First-principles data

* GaAl2 (Fddd): DFT (r2SCAN) E_f 0.1 eV/atom
* BiIrCl6 (C2): r2SCAN+rVV10 E_f -1.0 eV/atom
* La14YMg (Amm2): DFT (r2SCAN) E_f 0.0 eV/atom
* Ca2Pt5Ga4 (Fmmm): DFT (r2SCAN) E_f -0.9 eV/atom
* Sc2MgCu2Au2Al (P-4m2): DFT (r2SCAN) E_f -0.5 eV/atom
* RbTlZnBr4 (P2_1/m): r2SCAN+rVV10 E_f -1.3 eV/atom
* Ta4BC (P2/m): DFT (r2SCAN) E_f -0.6 eV/atom
* CaNbVO6 (P-31c): DFT (r2SCAN) E_f -2.9 eV/atom
* Rb2MnI2Cl4 (I4/mmm): r2SCAN+U+rVV10 E_f -1.4 eV/atom
* K10SrSn12 (I-43m): DFT (r2SCAN) E_f -0.4 eV/atom
* Na3La2NpS6 (C2/m): r2SCAN+rVV10 E_f -2.0 eV/atom
* K4U3ZrSe8 (R-3m): r2SCAN+rVV10 E_f -1.6 eV/atom
* RbAuCl2 (P6_3/mmc): r2SCAN+rVV10 E_f -1.2 eV/atom
* ScPtZnAl (F-43m): DFT (r2SCAN) E_f -0.9 eV/atom
* Sc8Sb (I4/mmm): DFT (r2SCAN) E_f -0.2 eV/atom
* La2FeCo3 (Cmcm): DFT (r2SCAN) E_f 0.1 eV/atom